Calculations on trigonal NaCaLuF6 in P3 with WC yield a cell volume per atom of 11.9 A^3/atom.
With r2SCAN+rVV10, we obtain for tetragonal Sc2FeAlC in P4/mmm (at a pressure of 12 GPa) a cell volume per atom of 13.8 A^3/atom.